Computed values

Task: estimate the LDA result for h-BN (space group P63/mmc) (+1.5% uniaxial strain along [1-100], other dimensions held).
Answer: ΔE vs. the undeformed cell 5.443 meV/atom and uniaxial stress (tension positive) 13.11 GPa

Task: estimate the PBEsol result for Ag₂CdSnTe₄ (space group I4̄2m, tetragonal).
Answer: average volume per atom 32.8 Å^3/atom

Task: estimate the mBEEF result for SrCaCdI6 (space group P312) (remark: doubtful: it includes the strain energy of another functional's geometry).
Answer: mixing enthalpy with respect to P3̄1m Ca₂CdI₆ and P3̄1m Sr₂CdI₆ 0.816 meV/atom

Q: What does PBEsol give for BaMgPtO₃ (space group C2/m, monoclinic)?
A: The VRH shear modulus G is 43.94 GPa, the Hill-averaged Young's modulus is 114.5 GPa, the Poisson's ratio (Voigt–Reuss–Hill average) is 0.303, the polycrystalline P-wave velocity is 4.491 km/s and the speed of sound (shear waves, polycrystal) is 2.386 km/s.

Q: What does PBEsol give for Sn₃S₂BrCl (space group Cm, monoclinic) (remark: without LO-TO splitting)?
A: The maximum zone-center phonon frequency (no LO-TO splitting) is 240 1/cm.

Task: estimate the evGW@r2SCAN result for CsSnH (space group Ama2, orthorhombic) (+2.25% shear strain between [010] and [100]).
Answer: calculated minimum direct energy gap 1.810 eV

Task: estimate the DD-r2SCANH result for SrSnS₂ (space group R3̄m, rhombohedral) (on the lattice of SrPbS2).
Answer: calculated minimum direct energy gap 2.178 eV

Q: What does LDA give for HgB₂C₈N₈ (space group P3̄m1, trigonal)?
A: The E_f is 0.37 eV/atom.

Task: estimate the MACE-MPA-0 (machine-learned potential) result for Os₂O₅ (space group C2/m, monoclinic).
Answer: average volume per atom 12.4 Å^3/atom

Q: What does PBEsol give for Cu3Au-type NbIr₃ (remark: without LO-TO splitting)?
A: The maximum zone-center phonon frequency (no LO-TO splitting) is 172 1/cm.

Task: estimate the HSE06 result for Ba₂Ga₃Si₃In₂ (space group C2, monoclinic) (remark: doubtful: it includes the strain energy of another functional's geometry).
Answer: mixing enthalpy with respect to I4mm BaGa₃In and I4mm BaSi₃In 20.37 meV/atom

Q: What does PBEsol give for WGa₂ (space group Cmcm, orthorhombic)?
A: The elastic Debye temperature θD is 402.6 K.

Task: estimate the MACE-MPA-0 (machine-learned potential) result for Zr₃Sc₃Ru₂Rh₄ (space group I4/mmm, tetragonal).
Answer: stiffness matrix element C44 54.48 GPa, Poisson's ratio (Voigt–Reuss–Hill average) 0.329, polycrystalline P-wave velocity 5.325 km/s, speed of sound (shear waves, polycrystal) 2.688 km/s and elastic Debye temperature θD 347.1 K

Q: What does HSE06 give for CaAl3Ge (space group Cm) (on the lattice of CaGa3Ge)?
A: The calculated band-gap energy is 0.00 eV.

Task: estimate the r2SCAN+SOC result for HfPt₂Se₅Te (space group Cm, monoclinic).
Answer: effective mass of electrons 0.84 m_0

Q: What does HSE06 give for In₄Ga₂Sb₅As (space group P3m1, trigonal) (remark: doubtful: it includes the strain energy of another functional's geometry)?
A: The E_f is -0.23 eV/atom.